Calculated properties

Crystal	Space group	Theory	Result
hexagonal As₂NiW	P6₃/mmc	GGA-PBEsol	formation energy -0.2 eV per atom
tetragonal CoGe₆La	P4/mmm	GGA-PBEsol	volume 19 Å³ per atom